formula  symmetry  functional  calculated smallest direct gap [eV]  experiment
Mg4HgSe2Te3  Imm2  HSE06  1.958  -
Ca2ZnO3  Cc  GW (G₀W₀@HSE06)  5.008  -
Bi2MgO6  #12  WC  0.343  Bi2MgO6 (P42/mnm): optical gap 1.8 eV (diffuse reflectance)
KRbO  P4/nmm  PBEsol  1.543  -